{"formula": "Sc2O3", "sg": "Ia-3", "case": "temperature: 600", "xc": "Boltzmann equation in PET-MAD, on a structure that the potential relaxed and DFT didn't", "coherence fraction κ_C/κ_L at 600 K (MLIP, BTE) [%]": 23.00, "proportion of heat-carrying phonon scattering due to 4-phonon interactions at 600 K (Peierls-Boltzmann equation, machine-learning force field) [%]": 5.0, "κ-weighted median phonon MFP (MLIP, BTE, 600 K) [nm]": 29.7, "κ_lat (a axis, 600 K, MLIP-BTE) [W m-1 K-1]": 6.41, "b-axis lattice thermal conductivity at 600 K (machine-learned interatomic potential, phonon BTE) [W m-1 K-1]": 6.41, "MLIP-based BTE lattice thermal conductivity along c at 600 K [W m-1 K-1]": 6.41}